At the HSEsol level, GdAg15Al7[BO3(OH)](BO4)7 (space group P1) shows a density ρ of 6.25 g/cm³ and an E_compound − E_competing phases of 99 meV/atom.
At the r²SCAN level, TlGa3As4 (space group I-42m) shows a density ρ of 6.05 g/cm³, an E_compound − E_competing phases of 41 meV/atom and a cohesive energy of the solid of 3.07 eV atom⁻¹.
At the r²SCAN level, Sr7LaIr4Ta4O24 (space group P1) shows a density ρ of 8.57 g/cm³, a cohesive energy of the solid of 6.30 eV atom⁻¹ and an electronic density of states at the Fermi level N(EF) of 0.166 per eV per atom.
According to r2SCANh, Ag47RhS24 (space group Amm2) has a density ρ of 6.66 g/cm³.
At the r²SCAN level, NaNdO2 (space group I41/amd) shows a density ρ of 5.36 g/cm³ and an E_compound − E_competing phases of -96 meV/atom.
According to r2SCAN+rVV10, K16Mg15AlTe16SCl15 (space group P1) has a density ρ of 3.15 g/cm³, an E_compound − E_competing phases of 25 meV/atom and a cohesive energy of the solid of 3.30 eV atom⁻¹.
According to r²SCAN, KSc20Se30 (space group P2/m) has a density ρ of 4.05 g/cm³, an E_compound − E_competing phases of 29 meV/atom, a cohesive energy of the solid of 5.02 eV atom⁻¹ and an electronic density of states at the Fermi level N(EF) of 0.20 per eV per atom.
At the r2SCAN+rVV10 level, CuInSiS4 (space group I-4) shows a density ρ of 3.86 g/cm³, an E_compound − E_competing phases of 13 meV/atom and a cohesive energy of the solid of 4.10 eV atom⁻¹.
In the lab, MgTe (phase not stated) shows a cohesive energy of 571 kJ/mol (heats of formation). In the lab, MgTe (wurtzite, P63mc) shows a density of 3.85 g/cm³. At the r2SCAN+rVV10 level, MgTe (space group P63/mmc) shows a density ρ of 4.85 g/cm³ and a cohesive energy of the solid of 3.16 eV atom⁻¹.
At the r2SCAN+rVV10 level, SrCaO2 (space group R-3m) shows a density ρ of 4.34 g/cm³, an E_compound − E_competing phases of 28 meV/atom and a cohesive energy of the solid of 5.60 eV atom⁻¹.
In the lab, Si2ON2 (sinoite, Cmc21) shows a density of 2.84 g/cm³. At the r²SCAN level, Si2ON2 (space group Pbcn) shows a density ρ of 2.80 g/cm³, an E_compound − E_competing phases of -23 meV/atom and a cohesive energy of the solid of 6.18 eV atom⁻¹.
At the r²SCAN level, YGa (space group Cmcm) shows a density ρ of 5.51 g/cm³, an E_compound − E_competing phases of -34 meV/atom, a cohesive energy of the solid of 4.24 eV atom⁻¹ and an electronic density of states at the Fermi level N(EF) of 0.53 per eV per atom.
At the PBEsol level, MgIrGa (space group Pnma) shows a density ρ of 9.74 g/cm³ and an electronic density of states at the Fermi level N(EF) of 0.39 per eV per atom.
According to r²SCAN, YBi3Mg10O16 (space group P1) has a density ρ of 5.60 g/cm³, an E_compound − E_competing phases of 71 meV/atom and a cohesive energy of the solid of 5.01 eV atom⁻¹.
According to r2SCAN+U+rVV10, Cr4O5F2 (space group P-1) has a density ρ of 4.74 g/cm³ and an E_compound − E_competing phases of 80 meV/atom.
According to r²SCAN, Ba2Hf6N9 (space group P-1) (spin-unpolarized) has a density ρ of 9.73 g/cm³, a cohesive energy of the solid of 6.79 eV atom⁻¹ and an electronic density of states at the Fermi level N(EF) of 0.17 per eV per atom.
At the r²SCAN level, Ca3Pd15Bi2 (space group P-6m2) shows a density ρ of 10.38 g/cm³, an E_compound − E_competing phases of 19 meV/atom, a cohesive energy of the solid of 4.05 eV atom⁻¹ and an electronic density of states at the Fermi level N(EF) of 0.41 per eV per atom.
At the r²SCAN level, KPd2 (space group Cmcm) shows a density ρ of 6.10 g/cm³, an E_compound − E_competing phases of -64 meV/atom, a cohesive energy of the solid of 3.08 eV atom⁻¹ and an electronic density of states at the Fermi level N(EF) of 0.43 per eV per atom.
According to r2SCAN+rVV10, ordered HgIn1.5Al0.5SnP4 (space group P-4) has a density ρ of 5.31 g/cm³, an E_compound − E_competing phases of 27 meV/atom and a cohesive energy of the solid of 3.25 eV atom⁻¹.
According to r2SCAN+U, Li2NiO3 (space group C2/m) has a density ρ of 4.24 g/cm³ and an E_compound − E_competing phases of -43 meV/atom.
At the r²SCAN level, Zr30In5Bi18O (space group P-31m) shows a density ρ of 9.54 g/cm³, an E_compound − E_competing phases of 53 meV/atom, a cohesive energy of the solid of 4.71 eV atom⁻¹ and an electronic density of states at the Fermi level N(EF) of 0.47 per eV per atom.
According to r²SCAN, Li2MgGe (space group F-43m) has a density ρ of 2.81 g/cm³, an E_compound − E_competing phases of 21 meV/atom and a cohesive energy of the solid of 2.56 eV atom⁻¹.
At the r2SCAN+rVV10 level, GdHg23Cd8PS31 (space group Cm) shows a density ρ of 6.80 g/cm³, an E_compound − E_competing phases of 69 meV/atom and a cohesive energy of the solid of 2.43 eV atom⁻¹.
According to r²SCAN, TlCa2Mo2ReO12 (space group C2/c) has a density ρ of 5.47 g/cm³, an E_compound − E_competing phases of 22 meV/atom and a cohesive energy of the solid of 5.65 eV atom⁻¹.